DFT-HSE06 run on ZrSiO4 (space group I4_1/amd), (La_{Zr} + N_{O}) complex, charge +1, spin 1/2, about C1 symmetry, nucleus: N with 1 O at 1.37 Å, 1 Si at 1.81 Å, 1 Zr at 2.26 Å and 1 La at 2.64 Å, part of the defect and with the most spin (remark: a lower, rearranged state exists) finished: isotropic ¹⁴N hfcc = 38.5 MHz, dipolar hyperfine coupling T of ¹⁴N (A∥ = A_iso + 2T) = 36.8 MHz, e²Qq/h (¹⁴N) = -6.68 MHz, EFG asymmetry (Vxx − Vyy)/Vzz = 0.66, ∫(ρ↑ − ρ↓) dV over the atom's Voronoi cell = 0.671 electrons, Ns↑ − Ns↓ in the atom's PAW sphere = 0.022 electrons
ωB97X-D3(BJ) run on transition state of the gas-phase protolysis Ru(EtCp)(dmpd) + HI → Ru(dmpd)I + EtCpH, singlet path; EtCpH: 1-ethylcyclopentadiene, dmpd: 2,4-dimethylpentadienyl (remark: a structure keeps a stray imaginary mode) finished: incipient H–C bond distance = 1.87 angstrom, MBO(H···C) for the bond being formed = 0.12
rev-vdW-DF2//r²SCAN+rVV10 run on initially bare Mo(100), after adsorbing 20.2 H per nm², reaction H(g) → H(surface), 0.79 nm² cell (remark: r2SCAN+rVV10 missed its lab check; r2SCAN+rVV10's magnetism here may be an artefact) finished: coverage-averaged reaction energy, 0 → this coverage = -3.05 eV
r²SCAN-D4/SMD//B3LYP-D4 run on Si-Si bond oxidation in an aqueous medium with HO2⁻ as the oxidant (silicon represented by a Si(SiH3)(OH)2-SiH3 cluster), 1 extra explicit H2O, 1 M etchant, multistep oxidation (remark: this method missed its lab check; with so few waters the separated reactants lie too high, so the etchant seems too reactive) finished: ΔG of the reactant complex vs. separated reactants (25 °C) = -19.3 kJ mol⁻¹, ΔG of the adduct intermediate with respect to the separate reactants at 25 °C = -16.5 kJ mol⁻¹, Gibbs free energy of TS2 (Si–O formation, Si–Si and O–O cleavage, H transfer) relative to the separated reactants at 25 °C = -32.5 kJ mol⁻¹, ΔG of the product complex vs. separated reactants (25 °C) = -554.1 kJ mol⁻¹
PBEsol on r²SCAN geometries run on amorphous Al2O3 bearing OH, reconstructed and then loaded with 5.4 HCl per square nanometre, recoil ejection of AlCl3 from the surface, outward momentum normal to the surface imparted to the entire AlCl3 moiety, attached via 1 Al–O bond with its Al lying 1.57 Å beneath the topmost atom, 1.11 nm² simulation cell, 0 K (remark: not checked against measurements; a learned potential made the glass) finished: single-point removal energy of neutral AlCl3 with no geometry optimization = 4.19 eV
harmonic transition-state theory on optB88-vdW//rev-vdW-DF2 run on CpRu(CO)2(C2H5)(ads) → CpRu(CO)2(C2H4)(ads) + H(ads) on Ru(0001) at a CO precoverage of 7.5 nm⁻², A = 1.59 nm² (remark: the same calculation in rev-vdW-DF2 missed its lab check on clean surfaces' barriers; may be too fast, as any rise to the separated fragments isn't counted) finished: log10 k_fwd (s⁻¹) at 200 °C = 2.6, log10 k_fwd (s⁻¹) at 300 °C = 4.4, log10 k_fwd (s⁻¹) at 400 °C = 5.6, log10 of the probability of reaction per impinging gas molecule at 300 °C, provided the layer does not block it = 0.0
rev-vdW-DF2//r²SCAN+rVV10 run on ZrN (100) surface, no adsorbates, etch step CH3F(g) → CH3 (on 1 Zr) + F (on 1 Zr) (CH3F breaking its C-F bond), cell area 1.36 nm² (remark: not checked against measurements) finished: E_ads of the reactant prior to reaction (more negative = stronger binding) = -0.45 eV, product energy with respect to the separated reactants = -3.01 eV
DFT-HSE06 run on 2% biaxially compression-strained free-standing 2H-MoS2 monolayer carrying a single Ti adatom (remark: such values missed their lab check) finished: charge-state transition level (2+/+) referenced to the VBM = 0.46 eV, charge-state transition level (2+/+) under the CBM = 2.04 eV, defect level ε(+2/+1) with respect to the vacuum level = -5.83 eV
r²SCAN on HSE06 geometries run on zinc-blende BN, (C_{B} + V_{N}) complex, charge +1, spin 1/2, about C3v symmetry, nucleus: B with 4 N at 1.56 to 1.57 Å, 5.25 Å from the atom with the most spin, mean of 3 alike finished: ¹¹B quadrupolar coupling constant CQ = 0.25 MHz, ∫(ρ↑ − ρ↓) dV over the atom's Voronoi cell = 0.004 electrons
DFT-HSE06 run on Cu2O (space group Pn-3m), (Na_{Cu} + Zn_{Cu}) complex, ground-state configuration in each charge state (remark: not checked against measurements) finished: ΔE_form at ε_vol = -1.5% (hydrostatic), q = -1, EF at VBM = 72 meV, ΔE_form at ε_vol = +1.5% (hydrostatic), q = -1, EF at VBM = -98 meV, ΔEf at -2% biaxial strain in the (001) plane, lowest-energy defect orientation, q = -1, EF = E_VBM = -41 meV, ΔEf at +2% biaxial strain in the (001) plane, lowest-energy defect orientation, q = -1, EF = E_VBM = -169 meV, E_form(ε = -1%) − E_form(ε = 0), uniaxial σ ∥ [110], q = -1, EF = EV, lowest-energy orientation = -26 meV, E_form(ε = +1%) − E_form(ε = 0), uniaxial σ ∥ [110], q = -1, EF = EV, lowest-energy orientation = -40 meV
r²SCAN+rVV10 run on short-circuited TiN(111)/HfO2(001)/TiN(111) capacitor with a polar Pca2_1 film and Ti-terminated electrodes, 8 cation planes thick, rock-salt TiN strained to fit the film, abrupt single-domain model, polarization counted from cubic fluorite, with 1/2 O added and 1/2 H added for each outermost cation at its top interface (remark: not checked against measurements; such voltages were far off in lab checks, mostly with the wrong sign) finished: built-in voltage (ΦBn,top − ΦBn,bottom)/q at D = 0 = -0.06 V
rev-vdW-DF2 run on iridium (100) substrate carrying an adsorbed layer of atomic oxygen, A = 1.19 nm² finished: average formation energy per adsorbate at a coverage of 0.8 nm⁻², relative to gas-phase O2 = -2.12 eV, average formation energy per adsorbate at a coverage of 2.5 nm⁻², relative to gas-phase O2 = -2.15 eV, average formation energy per adsorbate at a coverage of 5.0 nm⁻², relative to gas-phase O2 = -2.16 eV, average formation energy per adsorbate at a coverage of 7.6 nm⁻², relative to gas-phase O2 = -2.07 eV, average formation energy per adsorbate at a coverage of 10.1 nm⁻², relative to gas-phase O2 = -1.88 eV, average formation energy per adsorbate at a coverage of 13.4 nm⁻², relative to gas-phase O2 = -1.74 eV